[HSE06] Ti-Rh-Pd compound Ti5Rh4Pd (space group No. 123), (101) slab, 11.5 Å thin film: electronic density of states near the Fermi level (within about 0.2 eV) = 0.532 states/eV per atom
[LDA] ZrTa3C4 (zirconium tantalum carbide) (space group No. 166), neutral point defect O_i, 32 atoms/cell: electronic density of states near the Fermi level (within about 0.4 eV) = 0.290 states/eV per atom
[mTASK] InAsO4 (space group I41/amd), neutral In vacancy, 36-atom cell (remark: doubtful): net spin magnetisation per cell = 3 μB
[PBEsol] HfTi2N (hafnium titanium nitride) (space group No. 65), point defect Si_Ti, 1 out of 18: substitution energy = 1.41 eV
[WC] ordered Mg0.5Hg0.5S (010) surface (space group No. 8), 3.8 Å thin film (remark: doubtful: it includes the strain energy of another functional's geometry): surface energy per unit area = 0.44 J/m2
[r²SCAN] Hf3Pd3BiSb2 (hafnium palladium bismuth antimonide) (space group No. 189): E_form = -0.47 eV/atom
[PET-OMat-S (machine-learned potential)] Zr2InAl (space group I-4m2), (100) surface, 10.4 Å film: surface energy per unit area = 1.44 J/m2
[r2SCAN+D3(BJ)-ATM] YCuS2 (yttrium copper sulfide) (space group No. 19), (001) slab, 6.2 Å thin film: calculated smallest direct gap = 1.897 eV
[r²SCAN] MgScPt4Si2 (magnesium scandium platinum silicide) (space group No. 38), point defect Cu_Pt (site 2 of 2), 1 out of 12: electronic density of states near the Fermi level (within about 0.4 eV) = 0.285 states/eV per atom
[r2SCAN+SOC] WMn2Si (tungsten manganese silicide) (space group No. 225), point defect Ta_W, 1 out of 8 (remark: doubtful: it includes the strain energy of another functional's geometry): substitution energy = -0.57 eV
[PET-OMAD-S (machine-learned potential)] W-Ru-Cu-Al compound W2RuCuAl4 (space group No. 25), neutral point defect Cu_W (12-fold site), 32-site supercell, all Δμ = 0 relative to the elemental phases: E_f = -0.36 eV
[PBEsol] Zn-In-Sn compound ZnInSn (space group No. 216), (110) slab, 13.9 Å thin film (remark: doubtful): electronic density of states near the Fermi level (within about 0.2 eV) = 0.473 states/eV per atom
[HSE06] ordered InP0.2As0.8 (100) surface (space group No. 44), 4.3 Å thin film: average nearest-neighbor distance ⟨d_NN⟩ = 2.552 Å, film thickness (nucleus to nucleus) = 2.811 Å, shortest interatomic contact = 2.485 Å
[HISS] Y-Ni-Cu compound Y2Ni3Cu (space group No. 194): electronic density of states near the Fermi level (within about 0.4 eV) = 0.364 states/eV per atom
[r²SCAN] Pt (space group Fm-3m), Fe substituting for Pt, 1 in 27: lattice parameter along the a axis = 3.935 Å, mean dopant-site bond length (CN = 12) = 2.741 Å, volumetric strain based on volume per atom = -0.420 %
[r²SCAN] Sr3Bi2O (strontium bismuth oxide) (space group No. 63), (110) slab, 11.3 Å thin film: surface energy per unit area = 0.60 J/m2
[MACE-MPA-0 (machine-learned potential)] Zn4HfSnO8 (zinc hafnium tin oxide) (space group No. 10), neutral point defect H_i, 28-site supercell, all Δμ = 0 relative to the elemental phases: E_f = -0.42 eV
[PET-OMat-S (machine-learned potential)] Sc-Pd-Zn compound Sc2Pd4Zn3 (space group No. 12): Voigt–Reuss–Hill shear modulus = 37.35 GPa, modulus of elasticity (Hill average) = 101.2 GPa, highest Γ-point phonon frequency of the simulation cell = 237.1 cm-1, Poisson's ratio (Voigt–Reuss–Hill average) = 0.355, polycrystalline P-wave velocity = 4.489 km/s, polycrystalline shear wave velocity = 2.131 km/s
[r2SCAN+SOC] Mo10Si5P (space group No. 97), point defect Sb_Si (next to 8 Mo and 2 P), 1 out of 15 (remark: doubtful: it includes the strain energy of another functional's geometry): substitution energy = 3.52 eV
[HSE06] Cd4Mg2S5Te (space group No. 8): E_form = -0.92 eV/atom
[HSE06+D3] ordered Sb2S0.5Te2.5 (space group No. 12), atomically thin sheet, 1L: ionization potential = 5.06 eV
[PET-OMat-S (machine-learned potential)] SnGe2 (tin germanide) (space group No. 74): cell volume per atom = 27.9 Å³ per atom
[TPSS] rock-salt ScS (space group Fm-3m), Re substituting for Sc, 1 in 16 (remark: doubtful: it includes the strain energy of another functional's geometry): substitution energy = 5.31 eV
[optB88-vdW] Y-Ta-Pd compound Y2TaPd9 (space group No. 123): electronic density of states near the Fermi level (within about 0.4 eV) = 0.185 states/eV per atom
[PBEsol] V-Rh compound V4Rh5, thin film exposing the (100) face, slab thickness ca. 8 Å, Miller indices {110} in the underlying cubic lattice, Ru substitution at the outermost Rh positions: average nearest-neighbor distance ⟨d_NN⟩ = 2.433 Å, thickness between the outermost atoms = 6.586 Å, distance from a substituent to the closest unsubstituted atom of the slab = 2.274 Å
[PBEsol] La-Ir-Zn compound LaIrZn (space group No. 187): minimum optical phonon frequency ω_min at the Γ point (imaginary modes negative) = 69.41 cm-1
[r²SCAN] CuY8As3Te4 (space group No. 166), point defect P_Te (site 1 of 2), 1 out of 8: lattice parameter along the a axis = 8.396 Å, lattice constant c = 20.80 Å, mean dopant-site bond length (CN = 6) = 2.876 Å, volumetric strain based on volume per atom = -1.727 %
[r²SCAN] RbAgF2 (space group R-3m): effective mass of electrons = 1.00 mₑ
[PBEsol] CsMnVCl6 (space group P312), (11-20) surface, 6.3 Å film: electron affinity χ = 4.88 eV
[PET-OMat-S (machine-learned potential)] Mn-Fe-Ga compound Mn5Fe5Ga2 (space group No. 12): Voigt–Reuss–Hill shear modulus = 86.30 GPa, modulus of elasticity (Hill average) = 216.6 GPa, Poisson's ratio (Voigt–Reuss–Hill average) = 0.255
[TASK] At2Br (space group C2), sheet, 1 layer: ionization potential = 6.16 eV
[r2SCAN+rVV10] WTaSe3Te (space group No. 187): lattice parameter along the a axis = 3.436 Å, lattice constant c = 26.75 Å